Computed values

[HSE] rhombohedral Cs6BiSbS6 (R3m): theoretical E_gap = 2.95 eV
[GFN1-xTB (tight binding)] hexagonal TiMo2TaS8 (P-6m2), +0.8% uniaxial strain along [1-100] (remark: doubtful: it relaxed to a cell whose proportions differ from the given one's by over 8%): electronic DOS in a window of about ±0.4 eV centered on the Fermi energy = 0.462 states/eV per atom, strain energy per atom = 0.456 meV atom⁻¹, σ_uniaxial (tensile > 0) = 0.962 GPa